* B6C3SeS2, two-dimensional crystal: GGA-PBEsol mean electron effective mass 0.47 m_e